{"compound": "dissociation of adsorbed RuH(PF₂)(PF₃)₂ into adsorbed Ru(PF₂)(PF₃)₂ and H on Ru(0001)", "method": "rev-vdW-DF2", "remark": "this method missed its lab check", "activation barrier from the adsorbed reactant [eV]": 0.24}
{"compound": "dissociation of adsorbed BCl₂ into adsorbed BCl and Cl on Mo(111)", "method": "rev-vdW-DF2", "remark": "this method missed its lab check", "activation barrier from the adsorbed reactant [eV]": 0.08}
{"compound": "the reaction cyclo[CH(SiCl)CHCHCHCH]* → cyclo[CH(Si)CHCHCHCH]* + Cl* on Si/Ti-terminated C54-TiSi2(131) (axes a < b < c)", "method": "optB88-vdW//rev-vdW-DF2", "remark": "the same calculation in rev-vdW-DF2 missed its lab check; the barrier may be too low, as DFT didn't follow the whole path", "activation barrier from the adsorbed reactant [eV]": 0.39}
{"compound": "cyclo[CCH(O)CH₂CH₂CCHCH₂CH]* → cyclo[CCH(O)CH₂CH₂CCHCHCH]* + H* on Rh(211)", "method": "optB88-vdW//rev-vdW-DF2", "remark": "the same calculation in rev-vdW-DF2 missed its lab check", "activation barrier from the adsorbed reactant [eV]": 0.55}
{"compound": "elementary step CH₃NH₂* → CH₂NH₂* + H* at the Co/Si-terminated (110) surface of CoSi₂", "method": "RPBE//rev-vdW-DF2", "activation barrier from the adsorbed reactant [eV]": 1.38, "energy of the transition state relative to the gas-phase reactant [eV]": 0.72}
{"compound": "SiH₃N(C(CH₃)(NCH₃))(CH₃)* → Me-amd* + SiH₃* on the Ni/Si-terminated NiSi(111) surface", "system": "Me-amd: N,N'-dimethylacetamidinate", "method": "optB88-vdW//rev-vdW-DF2", "remark": "the same calculation in rev-vdW-DF2 missed its lab check; it probably has a faster way to split", "activation barrier from the adsorbed reactant [eV]": 0.65, "energy of the transition state relative to the gas-phase reactant [eV]": -1.64}
{"compound": "elementary step CHNH₂* → CNH₂* + H* at the Al/Ni-terminated (110) surface of NiAl", "method": "rev-vdW-DF2", "remark": "this method missed its lab check", "activation barrier from the adsorbed reactant [eV]": 0.91}
{"compound": "the reaction CF3C(O)CC(CF3)O* → CF2C(O)CC(CF3)O* + F* on Ir(211)", "method": "r²SCAN+rVV10//rev-vdW-DF2", "remark": "the same calculation in rev-vdW-DF2 missed its lab check", "activation barrier from the adsorbed reactant [eV]": 0.91}